Simulation summary

Task: estimate the HSE06, intrinsic part, bands filled at 300 K result for NaPtAs in No. 14.
Answer: spin Hall conductivity (HSE06) 124 ħ/e S/cm and HSE06 intrinsic SHC for a spin current polarized along its flow direction 151 ħ/e S/cm

Q: What does HSE06, intrinsic part, bands filled at 300 K give for BaCd₂Bi₂ in No. 164?
A: The spin Hall conductivity (HSE06) is 179 ħ/e S/cm and the HSE06 intrinsic SHC for a spin current polarized along its flow direction is 127 ħ/e S/cm.

Task: estimate the HSE06, intrinsic part, bands filled at 300 K result for NaHgSb in P63/mmc.
Answer: spin Hall conductivity (HSE06) 308 ħ/e S/cm and HSE06 intrinsic SHC for a spin current polarized along its flow direction 424 ħ/e S/cm